Crystal, Symmetry, Method, Remark, Result, experiment
V3Cr3Ga2, Pmm2, DFT-PBE, -, cell parameter a 4.695 Å; unit-cell edge length b 4.701 Å; c-axis lattice parameter 4.666 Å; calculated density 7.229 g cm⁻³; average nearest-neighbor distance ⟨dNN⟩ 2.375 Å; shortest bond length from Cr to its first coordination sphere 2.237 Å, -
stannite-type SnHgCu2Se4, -, PBE+D3(BJ), -, calculated band-gap energy 0.00 eV, band gap = 0.17 eV (tetragonal)
InGa2P3, P3m1, DFT (LDA), -, volume per atom 21.4 Å3/atom, -
Cu2NiRu, P4/mmm, LAK, doubtful, ΔHf 0.18 eV atom⁻¹, -